Simulation summary

According to PBEsol+DMFT, Y2Ru2O7 pyrochlore (-2% biaxial strain parallel to (001)) has a largest long-lived d-shell local moment in the paramagnetic state of 1.647 μB and a largest equal-time local magnetic moment of any d shell of 2.062 μB.

At the PBEsol+DMFT level, La2YMn4Sn4 in Immm (at 2 GPa) (remark: not the ground state) shows a largest long-lived d-shell local moment in the paramagnetic state of 3.646 μB and a largest equal-time local magnetic moment of any d shell of 3.762 μB.

According to PBEsol+DMFT, PdWS2Se2 in No. 12 has a largest long-lived d-shell local moment in the paramagnetic state of 0.054 μB, a largest equal-time local magnetic moment of any d shell of 0.935 μB and a quasiparticle mass enhancement factor m*/mb of 1.020.

According to PBEsol+DMFT, CaCoZn3 in Pm-3m has a largest long-lived d-shell local moment in the paramagnetic state of 0.090 μB, a largest equal-time local magnetic moment of any d shell of 1.246 μB and a quasiparticle mass enhancement factor m*/mb of 1.124.

According to PBEsol+DMFT, AgCuFe2O4 in No. 187 has a largest long-lived d-shell local moment in the paramagnetic state of 4.733 μB and a largest equal-time local magnetic moment of any d shell of 4.758 μB.

According to PBEsol+DMFT, VSn4 in I-42m (+2% uniaxial strain along [100], other dimensions held) has a largest long-lived d-shell local moment in the paramagnetic state of 0.996 μB, a largest equal-time local magnetic moment of any d shell of 2.168 μB and a quasiparticle mass enhancement factor m*/mb of 1.737.

According to PBEsol+DMFT, IrCo6Pt in No. 187 has a largest long-lived d-shell local moment in the paramagnetic state of 0.736 μB, a largest equal-time local magnetic moment of any d shell of 1.619 μB and a quasiparticle mass enhancement factor m*/mb of 1.970.

At the PBEsol+DMFT level, ScNbMnFe in No. 131 (+4.5% biaxial strain parallel to (001)) shows a largest long-lived d-shell local moment in the paramagnetic state of 1.000 μB, a largest equal-time local magnetic moment of any d shell of 2.133 μB and a quasiparticle mass enhancement factor m*/mb of 1.889.